According to r2SCAN, orthorhombic holmium rhodium silicide Ho₃Rh₂Si₃ (Cmcm, No. 63) (remark: 4f moments left out) has a net magnetic moment μ of 0.0 μ_B/atom.